Compound & Space group & Case & Functional & Remark & Result & experiment \\
\hline
MgSc$_3$O & Cmcm & - & DFT (PBEsol) & - & formation energy -1.2 eV/atom & - \\
cubic ScPb$_2$TaO$_6$ & - & under an applied pressure of 3 GPa & HSE06+BSE & - & RI at 589 nm (incl. excitons) 2.656 & ScPb2TaO6 (perovskite) at ambient pressure: refractive index = 2.471 (single crystal, at 633 nm, prism critical angle) \\
Sc$_3$Zr$_3$VBi$_2$ & P$\bar{6}$2m & - & r²SCAN+SOC & - & V/N 23 Å³/atom & - \\
BiSb2Te4 & R-3m & - & r²SCAN+rVV10 & - & formation energy -0.1 eV/atom & - \\
NbIrCo & P6$_3$/mmc & - & SevenNet-l3i5 (machine-learned potential) & - & C44 11.80 GPa; ν$_{VRH}$ 0.431; isotropic aggregate V$_P$ 4.819 km s⁻¹; transverse elastic wave velocity in the polycrystal 1.677 km s⁻¹; θ$_D$^el 233.7 K & - \\
V$_2$CSn & Ama2 & - & DFT (PBEsol) & - & formation energy 0.6 eV/atom & - \\
Ti$_5$MoRu$_4$ & P4/mmm & - & DFT (PBEsol) & - & formation energy -0.6 eV/atom & - \\
Na$_2$SnBrI$_3$ & I4mm & under an applied pressure of 6 GPa & hybrid DFT (HSE06) & - & conduction-band effective mass 0.05 m₀ & - \\
Pb$_4$SnS$_3$Se$_2$ & I4/mmm & - & LAK & - & calculated min. direct gap 0.640 eV & - \\
LaAu & Pm-3m & - & DFT (PBEsol) & - & density 10.89 g/cc; ⟨d$_{NN}$⟩ 3.216 Å; cell length a 3.713 Å; minimum pair distance r$_{min}$ around Au sites 3.216 Å & - \\
C$_{23}$H$_{11}$F$_5$O$_2$S$_2$ & P$\bar{1}$ & - & rVV10 & without LO-TO splitting & maximum zone-center phonon frequency (no LO-TO splitting) 3181 cm^-1 & - \\
GaSeS & P-1 & - & DFT (LDA) & - & conduction-band effective mass 0.17 m₀ & - \\
EuMgBi2 & I4/mmm & - & DFT (r2SCAN) & - & formation energy -0.7 eV/atom & - \\
Hf$_4$FeCuP$_2$ & Pm & - & DFT (r2SCAN) & - & density of electronic states g(E) within roughly 0.2 eV on either side of the Fermi level 0.573 states/eV per atom & - \\
MoO$_5$P & C2/c & - & MACE-MPA-0 (machine-learned potential) & without LO-TO splitting & maximum zone-center phonon frequency (no LO-TO splitting) 982 cm^-1 & - \\
Ag$_2$VPO$_6$ & C2/m & - & RS-DDH & - & calculated bandgap energy 3.8 eV & - \\
PtCo$_3$Al$_4$ & Im$\bar{3}$m & - & DFT (r2SCAN) & - & bulk modulus K 179 GPa & - \\
Hf$_3$Ti$_2$Se$_9$Te & P3m1 & -4.5% uniaxial deformation along [11$\bar{2}$0], cell otherwise fixed & rev-vdW-DF2 & - & total energy per atom referenced to zero strain 18.01 meV atom⁻¹; uniaxial stress σ (positive in tension) -5.402 GPa & - \\
TiZrCN & R3m & uniaxial strain ∥ [1$\bar{1}$00]: -2.4% & hybrid DFT (HSE06) & - & density of electronic states g(E) within roughly 0.2 eV on either side of the Fermi level 0.240 states/eV per atom; Fermi velocity averaged over the Fermi surface 8.191 10⁵ m/s & - \\
FeCoPtNi & Pmmm & under biaxial strain of +1% in the (001) plane & DFT (LDA) & - & density of electronic states g(E) within roughly 0.2 eV on either side of the Fermi level 0.831 states/eV per atom; spin polarisation of the electronic states near the Fermi level -37.62 %; largest atomic spin magnetic moment 2.753 Bohr magnetons & - \\
Al$_2$InAs$_3$ & Cmc2$_1$ & - & MACE-MPA-0 (machine-learned potential) & - & V/N 25 Å³/atom & - \\
tetragonal calcium titanium oxide perovskite & - & uniaxial strain ∥ [001]: -1.5% & DFT (r2SCAN) & - & directionally averaged hole effective mass (harmonic mean) 1.891 m₀; total energy per atom referenced to zero strain 2.741 meV atom⁻¹; uniaxial stress σ (positive in tension) -5.118 GPa & - \\
Pd2AuTe6 & P-31m & -1.2% biaxial strain in the (0001) plane & PET-OMAD-S (machine-learned potential) & - & V/N 24 Å³/atom & - \\
lead metastannate (PbSnO$_3$) & R$\bar{3}$ & - & N12 & - & median of the optical transition energies 6.069 eV & - \\
Ir$_2$PtGa$_3$ & P4/mmm & - & DFT (LDA) & doubtful: it includes the strain energy of another functional's geometry & formation energy -0.4 eV/atom & - \\
Ru$_3$CoAgAl$_4$ & Fmm2 & under biaxial strain of +2.4% in the (001) plane & DFT (r2SCAN) & - & V/N 14 Å³/atom & - \\
C$_2$F$_6$Hg$_2$O$_6$S$_2$ & P$\bar{1}$ & under an applied pressure of 6 GPa & rVV10 & doubtful: the cell isn't fully relaxed; without LO-TO splitting & maximum zone-center phonon frequency (no LO-TO splitting) 1181 cm^-1 & - \\
HfNbZn$_6$ & P4/mmm & - & DFT (r2SCAN) & - & cell length a 3.949 Å; unit cell dimension c 7.903 Å; density 8.944 g/cc; ⟨d$_{NN}$⟩ 2.766 Å & - \\
Au$_2$B$_2$S$_2$TeSe & C2 & - & hybrid DFT (HSE06) & - & calculated bandgap energy 1.0 eV & - \\
CrPt & P4/mmm & -2% uniaxial strain along [001] & DFT (LDA) & - & density of electronic states g(E) within roughly 0.4 eV on either side of the Fermi level 1.064 states/eV per atom; largest atomic spin magnetic moment 1.582 Bohr magnetons & unstrained CrPt (CuAu (L1_0) type, P4/mmm): ordered moment = 2.24 μB (for Cr, 298 K, neutron diffraction) \\
NbS3-I & P-1 & +1.5% shear strain between [100] and [010] & rev-vdW-DF2 & - & total energy per atom referenced to zero strain 0.430 meV atom⁻¹; shear stress σ$_s$ 0.481 GPa & - \\
MgCo$_3$V$_4$O$_{12}$ & Im$\bar{3}$ & - & DFT (PBEsol) & - & magnetic moment 0.4 Bohr magnetons per atom & - \\